Computed values

We ran DD-RSH-CAM on Zn on Si's site in alpha-quartz SiO2 (P3221) and found that its emission bandwidth at 300 K for electron capture by a center of charge -1 is 0.96 eV. We ran DD-RSH-CAM on $\mathrm{W_{Ta}}$ in monoclinic Ta$_3$LiO$_8$ (C2/c, No. 15) (Wyckoff 4e, x = 0, y = 0.67, z = 0.25) and found that its emission FWHM at 300 K for hole capture in charge state 0 is 0.76 eV. We ran r2SCAN+rVV10 with HSE06 band edges on $\mathrm{V_{S}}$ in rhombohedral Sr$_4$Se$_3$S (R$\bar{3}$m, No. 166) (remark: further charges may be stable) and found that its emission bandwidth at 300 K for electron capture by a center of charge +2 is 0.43 eV. When $\mathrm{Hf_{Y}}$ in monoclinic YSrF$_5$ (C2/c, No. 15) is calculated with r2SCAN with HSE06 band edges, the emission FWHM at 300 K for hole capture in charge state 0 is 0.78 eV.